First-principles data

We ran r2SCAN-D4/SMD//B3LYP-D4 on Si-N scission by HF (aqueous, H-rich nitride or polysilazane cluster model SiH2(NH2)-NHSiH3) (3 extra explicit H2O, [etchant] = 1 M, associative pathway) (remark: this method missed its lab check; the change with temperature is unreliable; probably overstates the barrier, as another protonated group would leave first; ωB97M-V's Si-N barriers are far below those from measured etch rates) and found that its common logarithm of the transition-state theory (TST) rate per bond per second in 1 molar etchant at 80 °C is 5.3. When the aqueous cleavage of the Si-O bond of Si(OH)-O at a corner of the cage Si4O6, whose other corners bear H (a cluster model of SiO2) by acid hydrolysis with H3O⁺ (3 extra explicit H2O, [etchant] = 1 M, associative pathway) is calculated with LC-ωPBE-D3(BJ)/SMD//B3LYP-D4 (remark: this method missed its lab check; the change with temperature is unreliable; probably too high, as the hydronium must stay beside the bond), the common logarithm of the transition-state theory (TST) rate per bond per second in 1 molar etchant at 80 °C is 0.6 and the common logarithm of the transition-state theory (TST) rate per bond per second in 1 molar etchant at 160 °C is 1.0. When Ga–As oxidation by H2O2(aq) in GaAs modeled as the Ga(OH)2(H2O)-AsH2 cluster (3 more waters included explicitly, 1 mol dm⁻³ etchant, oxidation proceeds stepwise) is calculated with r2SCAN-D4/SMD//B3LYP-D4 (remark: this method missed its lab check; the change with temperature is unreliable; B3LYP-D4 and ωB97M-V disagree, so the saddle may be misplaced; the metal has fewer neighbors than in many solids, so may react far more easily than its film; the metal may hold too few waters; ωB97M-V's barriers on metals are below measured ones), the common logarithm of the transition-state theory (TST) rate per bond per second in 1 molar etchant at 80 °C is 3.6. When water-induced Ti–O bond scission in aqueous TiF3-OTi(OH)3 (a molecular model of TiO2) (hydrolytic cleavage in neat water with 3 additional explicit waters) is calculated with PBE0-D3(BJ)/SMD//B3LYP-D4 (remark: this method missed its lab check; the change with temperature is unreliable; the metal has fewer neighbors than in many solids, so may react far more easily than its film; the metal may hold too few waters; ωB97M-V's barriers on metals are below measured ones; forms with a further bridge, which can be much lower, were left out), the log10 of the Eyring rate constant per bond (s⁻¹) in pure water at 80 °C is 4.9 and the log10 of the Eyring rate constant per bond (s⁻¹) in pure water at 160 °C is 6.2. When the aqueous cleavage of the B-O bond of [BF3-OH]⁻ by HF with H3O⁺ (3 additional explicit water molecules, 1 M preassociated etchant, direct pathway without adduct formation) is calculated with PBE0-D3(BJ)/SMD//B3LYP-D4 (remark: this method missed its lab check; the change with temperature is unreliable), the log10 of the per-bond transition state theory rate in s⁻¹ at 80 °C with 1 M preformed etchant complex is -1.2. When Sn–O bond cleavage in Sn(OH)3-OSn(OH)2CH3 (tin-oxo photoresist cluster model) by HCl in aqueous solution (reactants plus 3 explicit H2O, preformed etchant complex conc. 1 M, incoming group attaches to the metal first) is calculated with PBE0-D3(BJ)/SMD//B3LYP-D4 (remark: this method missed its lab check; the change with temperature is unreliable; the metal has fewer neighbors than in many solids, so may react far more easily than its film; the metal may hold too few waters; ωB97M-V's barriers on metals are below measured ones; forms with a further bridge, which can be much lower, were left out), the log10 of the per-bond transition state theory rate in s⁻¹ at 80 °C with 1 M preformed etchant complex is 8.9. When the aqueous Si-Si bond oxidation reaction SiH2(SiH3)-SiH3 + HOCl (cluster model of silicon) (microsolvated by 3 additional waters, 1 mol/L etchant, concerted oxidation) is calculated with ωB97M-V/C-PCM//B3LYP-D4 (remark: this method missed its lab check; the change with temperature is unreliable), the common logarithm of the transition-state theory (TST) rate per bond per second in 1 molar etchant at 80 °C is -7.1. We ran r2SCAN-D4/SMD//B3LYP-D4 on the aqueous cleavage of the Ge-O bond of Ge(OH)3-OH by HCl (3 further explicit waters, etchant at 1 mol/L, its parts already together, associative path) (remark: this method missed its lab check; the change with temperature is unreliable) and found that its log10 of the per-bond transition state theory rate in s⁻¹ at 80 °C with 1 M preformed etchant complex is 7.9. When the aqueous cleavage of the Ge-H bond of GeH(GeH3)2-H (a cluster model of germanium) by NH2O⁻ (3 further explicit waters, etchant at 1 mol/L, direct path with no adduct) is calculated with LC-ωPBE-D3(BJ)/SMD//B3LYP-D4 (remark: this method missed its lab check; the change with temperature is unreliable; ωB97M-V's barriers for Ge and SiGe are far above those from measured etch rates), the common logarithm of the transition-state theory (TST) rate per bond per second in 1 molar etchant at 80 °C is -8.1. When H3PO4-mediated Si–N bond cleavage in the Si(NH2)2F-NHSiH3 cluster model of SiN_x in water (3 extra explicit H2O, [etchant] = 1 M, associative pathway) is calculated with DLPNO-CCSD(T)/CBS//B3LYP-D4 plus ωB97M-V/SMD solvation (remark: this method missed its lab check; the change with temperature is unreliable; probably overstates the barrier, as another protonated group would leave first; ωB97M-V's Si-N barriers are far below those from measured etch rates), the common logarithm of the transition-state theory (TST) rate per bond per second in 1 molar etchant at 80 °C is 8.5 and the common logarithm of the transition-state theory (TST) rate per bond per second in 1 molar etchant at 160 °C is 7.9. We ran ωB97M-V/C-PCM//B3LYP-D4 on the aqueous cleavage of the Si-F bond of Si(SiH3)3-F (a cluster model of silicon after a halogen's etch) by water (helped by NH4⁺) (3 more waters included explicitly, 1 mol dm⁻³ etchant, proceeds directly with no adduct) (remark: this method missed its lab check; the change with temperature is unreliable) and found that its common logarithm of the transition-state theory (TST) rate per bond per second in 1 molar etchant at 80 °C is -3.1. When HF-induced Si–N scission of Si(OSiH3)(NH2)2-NHSiH3 (SiON cluster model) in water (3 extra explicit H2O, [etchant] = 1 M, associative pathway) is calculated with PBE0-D3(BJ)/SMD//B3LYP-D4 (remark: this method missed its lab check; the change with temperature is unreliable; probably overstates the barrier, as another protonated group would leave first; ωB97M-V's Si-N barriers are far below those from measured etch rates), the common logarithm of the transition-state theory (TST) rate per bond per second in 1 molar etchant at 80 °C is 3.7. When Si-Si bond cleavage in SiH(SiH3)(OH)-SiH3 (a cluster model of silicon) by OH⁻ in aqueous solution (3 extra explicit H2O, [etchant] = 1 M, associative pathway) is calculated with LC-ωPBE-D3(BJ)/SMD//B3LYP-D4 (remark: this method missed its lab check; the change with temperature is unreliable), the common logarithm of the transition-state theory (TST) rate per bond per second in 1 molar etchant at 80 °C is 4.8. When Si-Si bond cleavage in SiH2(OH)-SiH2F (a cluster model of silicon) by OH⁻ in aqueous solution (3 extra explicit H2O, [etchant] = 1 M, associative pathway) is calculated with r2SCAN-D4/SMD//B3LYP-D4 (remark: this method missed its lab check; the change with temperature is unreliable), the common logarithm of the transition-state theory (TST) rate per bond per second in 1 molar etchant at 80 °C is 5.9. When the aqueous cleavage of the Hf-O bond of HfF3-OSi(OH)3 (a cluster model of a silicate of Hf) by water (hydrolytic cleavage in neat water with 3 additional explicit waters) is calculated with ωB97M-V/C-PCM//B3LYP-D4 (remark: this method missed its lab check; the change with temperature is unreliable; rough, as its top isn't a saddle; the metal has fewer neighbors than in many solids, so may react far more easily than its film; the metal may hold too few waters; ωB97M-V's barriers on metals are below measured ones; forms with a further bridge, which can be much lower, were left out), the log10 of the Eyring rate constant per bond (s⁻¹) in pure water at 80 °C is -1.6 and the log10 of the Eyring rate constant per bond (s⁻¹) in pure water at 160 °C is 1.2. We ran r2SCAN-D4/SMD//B3LYP-D4 on the aqueous cleavage of the Ge-Si bond of Ge(OSiH3)3-SiH3 (a cluster model of SiGe under its native oxide) by water (3 additional explicit water molecules, pure water, direct pathway without an adduct) (remark: this method missed its lab check; the change with temperature is unreliable; ωB97M-V's barriers for Ge and SiGe are far above those from measured etch rates) and found that its log10 of the Eyring rate constant per bond (s⁻¹) in pure water at 80 °C is -13.4 and its log10 of the Eyring rate constant per bond (s⁻¹) in pure water at 160 °C is -10.1. We ran PBE0-D3(BJ)/SMD//B3LYP-D4 on Si nitride Si-N bond cleavage by F⁻ (Si(NH2)2(OH)-NHSiH3 cluster, water as solvent) (3 extra explicit H2O, [etchant] = 1 M, associative pathway) (remark: this method missed its lab check; the change with temperature is unreliable; ωB97M-V's Si-N barriers are far below those from measured etch rates) and found that its common logarithm of the transition-state theory (TST) rate per bond per second in 1 molar etchant at 80 °C is 0.9. We ran DLPNO-CCSD(T)/CBS//B3LYP-D4 plus ωB97M-V/SMD solvation on Si nitride Si-N bond cleavage by F⁻ (SiF3-NH2 cluster, water as solvent) (3 extra explicit H2O, [etchant] = 1 M, associative pathway) (remark: this method missed its lab check; the change with temperature is unreliable; rough, as its top isn't a saddle; ωB97M-V's Si-N barriers are far below those from measured etch rates) and found that its common logarithm of the transition-state theory (TST) rate per bond per second in 1 molar etchant at 80 °C is 5.2. We ran LC-ωPBE-D3(BJ)/SMD//B3LYP-D4 on the aqueous cleavage of the Sn-O bond of Sn(OH)3-OIn(OH)2(H2O) (a cluster model of an oxide of In, Ga, Zn or Sn, such as IGZO or ITO) by HCl (3 further explicit waters, etchant at 1 mol/L, its parts already together, a path on which the metal first binds the new group) (remark: this method missed its lab check; the change with temperature is unreliable; the metal has fewer neighbors than in many solids, so may react far more easily than its film; the metal may hold too few waters; ωB97M-V's barriers on metals are below measured ones; forms with a further bridge, which can be much lower, were left out) and found that its log10 of the per-bond transition state theory rate in s⁻¹ at 80 °C with 1 M preformed etchant complex is 3.4. When hydrolysis of the Ge–Ge bond in the SiGe cluster model Ge(GeH3)(SiH3)(OH)-GeH3 in aqueous solution (3 additional explicit water molecules, pure water, direct pathway without an adduct) is calculated with ωB97M-V/C-PCM//B3LYP-D4 (remark: this method missed its lab check; the change with temperature is unreliable; ωB97M-V's barriers for Ge and SiGe are far above those from measured etch rates), the log10 of the Eyring rate constant per bond (s⁻¹) in pure water at 80 °C is -10.5 and the log10 of the Eyring rate constant per bond (s⁻¹) in pure water at 160 °C is -7.6. When H3PO4-mediated Si–N bond cleavage in the Si(OH)3-NHSiH3 cluster model of SiN_x in water (3 extra explicit H2O, [etchant] = 1 M, associative pathway) is calculated with DLPNO-CCSD(T)/CBS//B3LYP-D4 plus ωB97M-V/SMD solvation (remark: this method missed its lab check; the change with temperature is unreliable; ωB97M-V's Si-N barriers are far below those from measured etch rates), the common logarithm of the transition-state theory (TST) rate per bond per second in 1 molar etchant at 80 °C is 3.7 and the common logarithm of the transition-state theory (TST) rate per bond per second in 1 molar etchant at 160 °C is 3.2. When water-induced Si–Sn bond scission in aqueous SiF3-SnH3 (a molecular model of SiGeSn) (3 additional explicit water molecules, pure water, associative mechanism) is calculated with PBE0-D3(BJ)/SMD//B3LYP-D4 (remark: this method missed its lab check; the change with temperature is unreliable), the log10 of the Eyring rate constant per bond (s⁻¹) in pure water at 80 °C is 3.9 and the log10 of the Eyring rate constant per bond (s⁻¹) in pure water at 160 °C is 3.9. When the aqueous cleavage of the Si-H bond of Si(OSiH3)3-H (a cluster model of silicon's native oxide) by water (3 additional explicit water molecules, pure water, associative mechanism) is calculated with PBE0-D3(BJ)/SMD//B3LYP-D4 (remark: this method missed its lab check; the change with temperature is unreliable), the log10 of the Eyring rate constant per bond (s⁻¹) in pure water at 80 °C is -3.9 and the log10 of the Eyring rate constant per bond (s⁻¹) in pure water at 160 °C is -2.5. We ran ωB97M-V/C-PCM//B3LYP-D4 on the aqueous cleavage of the Al-O bond of Al(OH)2(H2O)-OSi(OH)3 (a cluster model of a silicate of Al) by two HF (reactants plus 3 explicit H2O, preformed etchant complex conc. 1 M, incoming group attaches to the metal first) (remark: this method missed its lab check; the change with temperature is unreliable; the metal has fewer neighbors than in many solids, so may react far more easily than its film; the metal may hold too few waters; ωB97M-V's barriers on metals are below measured ones; forms with a further bridge, which can be much lower, were left out) and found that its log10 of the per-bond transition state theory rate in s⁻¹ at 80 °C with 1 M preformed etchant complex is 6.0. When Si–O bond scission in Si(OH)3-OSiH3, a molecular model of SiO2, via acidic hydrolysis with H3O⁺ in water (1 further explicit water, etchant at 1 mol/L, associative path) is calculated with LC-ωPBE-D3(BJ)/SMD//B3LYP-D4 (remark: this method missed its lab check; the change with temperature is unreliable; with so few waters the separated reactants lie too high, so the etchant seems too reactive), the common logarithm of the transition-state theory (TST) rate per bond per second in 1 molar etchant at 80 °C is 0.1 and the common logarithm of the transition-state theory (TST) rate per bond per second in 1 molar etchant at 160 °C is 1.0. When acid hydrolysis of the B-O bond in B(OH)F-OSi(OH)3 (a borosilicate glass cluster model) with H3O⁺ in aqueous solution (3 extra explicit H2O, [etchant] = 1 M, associative pathway) is calculated with PBE0-D3(BJ)/SMD//B3LYP-D4 (remark: this method missed its lab check; the change with temperature is unreliable; probably too high, as the hydronium must stay beside the bond), the common logarithm of the transition-state theory (TST) rate per bond per second in 1 molar etchant at 80 °C is 2.7 and the common logarithm of the transition-state theory (TST) rate per bond per second in 1 molar etchant at 160 °C is 2.5. When the reaction of HF with the Si native oxide cluster model Si(OSiH3)3-H in water, breaking the Si–H bond (3 extra explicit H2O, [etchant] = 1 M, associative pathway) is calculated with DLPNO-CCSD(T)/CBS//B3LYP-D4 plus ωB97M-V/SMD solvation (remark: this method missed its lab check; the change with temperature is unreliable), the common logarithm of the transition-state theory (TST) rate per bond per second in 1 molar etchant at 80 °C is -2.8. When the aqueous cleavage of the Si-N bond of Si(OH)3-NHCH3 (a cluster model of SiCN) by acid hydrolysis with H3O⁺ (3 further explicit waters, etchant at 1 mol/L, associative path) is calculated with ωB97M-V/C-PCM//B3LYP-D4 (remark: this method missed its lab check; the change with temperature is unreliable; ωB97M-V's Si-N barriers are far below those from measured etch rates), the common logarithm of the transition-state theory (TST) rate per bond per second in 1 molar etchant at 80 °C is 6.8 and the common logarithm of the transition-state theory (TST) rate per bond per second in 1 molar etchant at 160 °C is 8.0. We ran r2SCAN-D4/SMD//B3LYP-D4 on the aqueous cleavage of the Si-O bond of Si(OSiH3)(OH)F-OSiH3 (a cluster model of SiO2) by HF (3 further explicit waters, etchant at 1 mol/L, associative path) (remark: this method missed its lab check; the change with temperature is unreliable) and found that its common logarithm of the transition-state theory (TST) rate per bond per second in 1 molar etchant at 80 °C is 5.3. When HF2⁻ attack on Si(SiH3)2(OH)-H (a cluster representing silicon) with Si–H cleavage in water (3 extra explicit H2O, [etchant] = 1 M, associative pathway) is calculated with ωB97M-V/C-PCM//B3LYP-D4 (remark: this method missed its lab check; the change with temperature is unreliable), the common logarithm of the transition-state theory (TST) rate per bond per second in 1 molar etchant at 80 °C is 3.3. We ran ωB97M-V/C-PCM//B3LYP-D4 on the hydrolytic cleavage by liquid water of the Si–O bond in Si(NH2)(OH)2-OSiH3 (a molecular model of SiO_xN_y) (3 additional explicit water molecules, pure water, associative mechanism) (remark: this method missed its lab check; the change with temperature is unreliable; probably overstates the barrier, as another protonated group would leave first) and found that its log10 of the Eyring rate constant per bond (s⁻¹) in pure water at 80 °C is 1.9 and its log10 of the Eyring rate constant per bond (s⁻¹) in pure water at 160 °C is 2.2. We ran ωB97M-V/C-PCM//B3LYP-D4 on the aqueous cleavage of the Ti-O bond of Ti(OH)3-OSi(OH)3 (a cluster model of a silicate of Ti) by acid hydrolysis with H3O⁺ (3 more waters included explicitly, 1 mol dm⁻³ etchant, proceeds by hydrolysis) (remark: this method missed its lab check; the change with temperature is unreliable; the metal has fewer neighbors than in many solids, so may react far more easily than its film; the metal may hold too few waters; ωB97M-V's barriers on metals are below measured ones; forms with a further bridge, which can be much lower, were left out) and found that its common logarithm of the transition-state theory (TST) rate per bond per second in 1 molar etchant at 80 °C is 5.7 and its common logarithm of the transition-state theory (TST) rate per bond per second in 1 molar etchant at 160 °C is 5.0.